Within LAK on r2SCAN geometries, an O atom (neighbours Zn at 1.92 Å (which has 4 O), In at 2.05 Å (5 O), In at 2.12 Å (5 O); 2.47 Å from the defect) at an O vacancy (charge +2; the missing O was bonded to 3 In; nearest metals In at 2.2 Å, In at 2.4 Å, In at 2.7 Å, Zn at 2.9 Å and In at 3.4 Å) in non-crystalline In-Zn oxide of metal composition In:Zn = 5:1 (remark: such values missed their lab check; a learned potential made the glass; the sign means little, as η is near 1) is found to have a quadrupole coupling C_Q of ¹⁷O of 2.47 MHz and a field-gradient asymmetry η of 0.98.
near-interface V_O in a Hf0.5Zr0.5O2/SiO2/Si(001) heterostructure (2.2 Å into the amorphous SiO2 from interface 4, the lower (001) face of Si against SiO2, at a site bonded to 2 Si, Fermi level at the VBM of Si, against O2 molecules) was studied in HISS (remark: one site in one model; not checked against measurements), where its formation energy (charge +1) equals 5.63 eV and its formation energy (charge 0) equals 5.50 eV.